* an NbOI2-type monolayer of NbOI2, at +4% biaxial strain, relaxed from a polar start: r²SCAN (remark: not checked against measurements) in-plane 2D stress along the metal–oxygen chain direction (positive = tensile) 2.43 N/m, 2D stress σ along the halide-bridged axis, positive for tension 2.58 N/m